Simulation summary

A bromine-for-selenium substitution (site 4 of 4) in MgCd$_{2}$SSe$_{2}$ (space group Cm, no. 8) (1 out of 12) was studied in r2SCAN (remark: doubtful), where its substitutional energy equals 1.1 eV.
ordered Sc$_{0.375}$Ga$_{0.375}$Al$_{0.25}$N (space group P$\bar{4}$, no. 81) was studied in sX-LDA, where its calculated widest band gap in the vicinity of the Fermi level equals 3.793 eV and its calculated highest occupied to lowest unoccupied eigenvalue gap equals 3.793 eV.
a (001)-oriented Au$_{2}$Ag$_{8}$In surface (space group C2/m, no. 12) (thickness t = 12.5 Å) was studied in AM05 (remark: doubtful: it includes the strain energy of another functional's geometry), where its surface formation energy equals 1.3 J/m^2.
Within HSE06, a (100)-oriented VW$_{2}$GeSi$_{5}$ surface (space group Fmm2, no. 42) (thickness t = 6.8 Å) is found to have an average DOS within approximately ±0.2 eV of the Fermi level of 0.223 states/eV per atom, a degree of spin polarisation around E$_{F}$ of -50.69 % and a maximum site-projected spin moment of 2.035 μB.
Ca2Ir4Ga3Al (space group P-4m2) was studied in r²SCAN+SOC, where its average DOS within approximately ±0.4 eV of the Fermi level equals 0.382 states/eV per atom.
Within r2SCAN, a zinc-for-silicon substitution in YCuSi (space group P6$_{3}$/mmc, no. 194) (1 out of 8) is found to have a substitutional energy of 1.4 eV.
a (010)-oriented Ga$_{2}$Si$_{2}$O$_{7}$ surface (space group P2$_{1}$/c, no. 14) (thickness t = 9.4 Å) was studied in r2SCAN, where its electron affinity equals 4.7 eV.
Within PBEsol, a neutral nitrogen-site vacancy (next to 1 Ge, 2 Si and 1 Sn) in ordered Sn$_{0.5}$Ge$_{1.5}$SiN$_{4}$ (space group C2/m, no. 12) (28-atom supercell, elemental reference states) is found to have a formation energy of 2.2 eV.
Within HSE06, a (11$\bar{2}$0)-oriented Ru$_{2}$NiCu$_{5}$ surface (space group P3m1, no. 156) (thickness t = 3.9 Å) is found to have an average DOS within approximately ±0.2 eV of the Fermi level of 0.312 states/eV per atom, a degree of spin polarisation around E$_{F}$ of 5.70 % and a maximum site-projected spin moment of 1.489 μB.
Within r2SCAN, a neutral arsenic-site vacancy in CsAgSiAs$_{2}$ (space group C2/m, no. 12) (30-atom supercell, elemental reference states) is found to have a formation energy of 2.3 eV.
a (10$\bar{1}$0)-oriented HfPdAs surface (space group P$\bar{6}$2m, no. 189) (thickness t = 23.0 Å) was studied in SevenNet-0 (machine-learned potential), where its surface formation energy equals 1.0 J/m^2.
Li$_{2}$NiCuO$_{4}$ (space group P2/m, no. 10) was studied in r²SCAN+rVV10, where its average DOS within approximately ±0.4 eV of the Fermi level equals 0.160 states/eV per atom.